We ran r2SCAN meta-GGA on SrIr2 (Fd-3m) and found that its electronic density of states near the Fermi level (within about 0.4 eV) is 0.898 states/eV per atom. When body-centered cubic nickel is calculated with DFT (PBEsol) (remark: doubtful), the electronic density of states near the Fermi level (within about 0.4 eV) is 1.695 states/eV per atom and the spin polarization P close to the Fermi level is -55.14 %. When a sheet of HfSnSe4 is calculated with DFT (PBEsol), the electronic density of states near the Fermi level (within about 0.4 eV) is 0.213 states/eV per atom. We ran PBE+D3(BJ) on WReSe4 (P-1) and found that its electronic density of states near the Fermi level (within about 0.4 eV) is 0.307 states/eV per atom. When AgInOSe (I212121) is calculated with r2SCAN meta-GGA (remark: doubtful), the electronic density of states near the Fermi level (within about 0.4 eV) is 0.042 states/eV per atom. When a Hg substitutional on In in β-tin-type indium monoantimonide (25% Hg-doped, under -1% (001) epitaxial strain) is calculated with PBEsol+D3(BJ), the electronic density of states near the Fermi level (within about 0.4 eV) is 0.409 states/eV per atom. We ran r2SCAN meta-GGA on As substituting for S (next to 3 V) in ScVS2Se2 (P3m1) (1 in 8) and found that its electronic density of states near the Fermi level (within about 0.4 eV) is 0.477 states/eV per atom. We ran DFT (PBEsol) on YScCu2 (P4/mmm) and found that its electronic density of states near the Fermi level (within about 0.4 eV) is 0.760 states/eV per atom, its Hill shear modulus is 39.44 GPa, its E_VRH is 102.7 GPa, its mixing enthalpy with respect to Pm-3m YCu and Pm-3m ScCu is 30.53 meV per atom, its Poisson's ratio (Hill) is 0.302 and its longitudinal acoustic velocity (polycrystalline average) is 4.848 km/s. When a N substitutional on H in Li4RhH4 (I4/m) (sublattice concentration 1/16) is calculated with DFT (PBE), the electronic density of states near the Fermi level (within about 0.4 eV) is 0.133 states/eV per atom. We ran DFT (PBEsol) on a neutral P vacancy in SrMn2P2 (P-3m1) (supercell of 30 atoms) and found that its electronic density of states near the Fermi level (within about 0.4 eV) is 0.770 states/eV per atom, its spin polarization P close to the Fermi level is -3.25 %, its net spin magnetisation per cell is 24.04 Bohr magnetons and its maximum local spin moment is 2.484 Bohr magnetons. When an Au substitutional on Ni in NiAs-type nickel sulphide (5.56% Au doping) is calculated with DFT (PBEsol), the electronic density of states near the Fermi level (within about 0.4 eV) is 0.702 states/eV per atom. When a 2D sheet of Ti2Sn2Te3SSe4 is calculated with DFT (PBEsol) (remark: doubtful: the cells may differ in a second way, such as a distortion that only some of them made, so their differences needn't come from the stated change), the electronic density of states near the Fermi level (within about 0.4 eV) is 0.290 states/eV per atom. We ran WC on a Co substitutional on Ni (next to 2 Ag and 10 Ni) in Ni7Ag (Fm-3m) (14.3% Co doping) and found that its electronic density of states near the Fermi level (within about 0.4 eV) is 1.445 states/eV per atom, its spin polarization P close to the Fermi level is -65.53 %, its net spin magnetisation per cell is 4.939 Bohr magnetons and its maximum local spin moment is 1.702 Bohr magnetons. We ran DFT-LDA on a Si substitutional on As (site 3 of 3) in Ga6PNAs3Sb (P1) (sublattice concentration 1/12) and found that its electronic density of states near the Fermi level (within about 0.4 eV) is 0.110 states/eV per atom. When a neutral Li vacancy in CsCl-type LiPb (supercell of 32 atoms) is calculated with PBE+D3(BJ), the electronic density of states near the Fermi level (within about 0.4 eV) is 0.352 states/eV per atom. When a Ga substitutional on Si (next to 4 Ge) in SnGe7Si2 (R3m) (25% Ga doping) is calculated with GFN1-xTB (tight binding), the electronic density of states near the Fermi level (within about 0.4 eV) is 0.157 states/eV per atom.